Calculated properties

Calculations on Zr3CuAs in No. 63 with r2SCAN (remark: doubtful: it relaxed to a cell whose proportions differ from the given one's by over 8%) yield a K_0 of 111 GPa.

Calculations on Ta2TiO6 in No. 12 (C2/m configuration, 67% heteroatomic pairs) with r2SCAN yield a lattice parameter a of 9.094 Å, a lattice constant b of 6.775 Å, a c of 7.402 Å, a density of 8.053 g/cm³, a mean nearest-neighbour distance of 1.989 Å and a ∠(a, c) of the conventional cell of 113.8 °.

With r2SCAN, we obtain for CsScMnCl6 in No. 149 an enthalpy of formation of -2.16 eV/atom.

Calculations on K4AuI2Cl in No. 2 with GW (G₀W₀@r2SCAN) yield a theoretical energy band gap of 5.24 eV.

Calculations on ordered Hf0.25Zr0.25Ti0.5Te2 in No. 10 (ε = -2.25% along [100], all other strain components zero) with r2SCAN+D3(BJ) yield a mean nearest-neighbour distance of 2.791 Å, a smallest first-neighbour distance of zirconium of 2.846 Å and a maximum distance from Zr to its first-shell neighbors of 2.873 Å.

Calculations on ordered Sc0.5Al0.5N in No. 12 with PBEsol yield a density of 4.212 g/cm³, a mean nearest-neighbour distance of 2.094 Å, a lattice parameter a of 10.04 Å, a lattice constant b of 3.024 Å, a c of 5.266 Å and a ∠(a, c) of the conventional cell of 99.47 °.

With PET-OMat-S (machine-learned potential), we obtain for ZnYGaSe2Te2 in No. 5 an enthalpy of formation of -0.80 eV/atom.

Calculations on UNi4In in No. 216 (+1% [110] uniaxial strain) with SevenNet-0 (machine-learned potential) yield a cell volume per atom of 14.4 Å³ per atom.

Calculations on ordered YLiSe0.75S0.25Te in No. 6 with PBEsol yield a theoretical energy band gap of 1.72 eV.

Calculations on Cd3Sn2Se3TeS in No. 8 (with the lattice vectors of Cd3Zn2Se3TeS) with BEEF-vdW yield a conduction-band effective mass of 0.25 m0.

Calculations on InMoN2 in No. 25 with r2SCAN yield an electronic DOS in a window of about ±0.2 eV centered on the Fermi energy of 0.462 states/eV per atom and an average band velocity magnitude at E_F of 4.097 10⁵ m/s.

With PET-OMAD-S (machine-learned potential), we obtain for AgCuHgZrS4 in No. 82 a cell volume per atom of 22.1 Å³ per atom.